DFT results

When Li2Fe3(P2O7)2 (space group P21/c) is calculated with r²SCAN+U, the Fe 3d orbital occupancy per atom is 6.2, the centroid of the occupied Fe 3d PDOS (E_VBM = 0) is -3.27 eV, the P 3p orbital occupancy per atom is 1.1, the centroid of the occupied P 3p PDOS (E_VBM = 0) is -7.13 eV, the O 2p orbital occupancy per atom is 5.1 and the centroid of the occupied O 2p PDOS (E_VBM = 0) is -4.79 eV. We ran r2SCAN meta-GGA on Pt2NiAl (space group P4/mmm) and found that its ε′(633 nm) is -1.2 and its Im(ε) at 633 nm is 37. We ran r2SCAN meta-GGA on Al10Si2O19 (space group Pm) and found that its average volume of aluminum atoms by Bader partitioning is 3.4 Å3, its average volume of silicon atoms by Bader partitioning is 2.9 Å3 and its average volume of oxygen atoms by Bader partitioning is 15.5 Å3. When Rb2AuSbS4 (space group Pbcm) is calculated with r²SCAN+rVV10 shifted to the HSE06 gap, the refractive index n (λ → ∞) is 2.15, the high-frequency relative permittivity is 4.61, the index of refraction n for 589 nm light is 2.29, the zero-frequency electronic birefringence Δn(0) is 0.182, the birefringence (λ = 589 nm) is 0.233 and the energy at which direct absorption first reaches 1 per micrometre is 2.52 eV. When CaCu2Au4 (space group I4/mmm) is calculated with r2SCAN meta-GGA, the shear modulus G is 23.2 GPa, the Young's modulus E is 65.1 GPa, the Poisson coefficient is 0.40, the calculated density is 12.9 g/cm^3, the bulk modulus −V(∂P/∂V) is 113 GPa and the elastic anisotropy (universal index) is 1.5. When CaY2Se4 (space group Imma) is calculated with r²SCAN+rVV10, the shear modulus G is 32.7 GPa, the Young's modulus E is 79.9 GPa, the Poisson coefficient is 0.22, the calculated density is 4.54 g/cm^3, the bulk modulus −V(∂P/∂V) is 47.9 GPa and the elastic anisotropy (universal index) is 0.32. As measured, CaY2Se4 (Yb3Se4 type) has a density of 4.47 g/cm³ (X-ray). We ran r2SCAN meta-GGA on HfZrGe2Sb2 (space group P4mm) and found that its ε′(633 nm) is 14 and its Im(ε) at 633 nm is 21. When RaFe2Se4 (space group I4/m) is calculated with r²SCAN+rVV10 shifted to the HSE06 gap, the refractive index at 589 nm (E ⊥ c) is 3.45 and the refractive index for 589 nm light polarised parallel to the c-axis is 3.82. When Na2HgPb (space group Cmcm) is calculated with r2SCAN meta-GGA, the average volume of sodium atoms by Bader partitioning is 11.6 Å3, the average volume of mercury atoms by Bader partitioning is 38.9 Å3 and the average volume of lead atoms by Bader partitioning is 53.0 Å3. We ran r2SCAN meta-GGA on AuZn4Ga (space group Imma) and found that its optical absorption per unit volume of a small spherical particle in water between 400 and 700 nm is 6.4 μm²/μm³ and its optical absorption per unit volume of a small spherical particle in water between 700 and 1350 nm is 2.4 μm²/μm³. When the 119Sn Mössbauer parameters of C6H16O4SSn (space group P-1) is calculated with r²SCAN+rVV10, the isomer shift (IS) at the Sn site relative to CaSnO3 or SnO2 is 1.36 mm/s, the tin quadrupole splitting Δ is 4.43 mm/s, the principal component of the electric field gradient at the tin site is -53.2 ×10²¹ V/m² and the electric field gradient asymmetry η at the tin nucleus is 0.16. When Ta5Mo4Zn (space group P4/mmm) is calculated with r2SCAN meta-GGA, the bulk modulus is 221 GPa.